Computed values

ordered ZnIn0.5Al1.5O4 [R-3m, #166], neutral oxygen vacancy (VO) (next to 3 Al and 1 Zn), 28-atom simulation cell, with respect to the elemental phases | r²SCAN+D4 | defect formation energy: 6.56 eV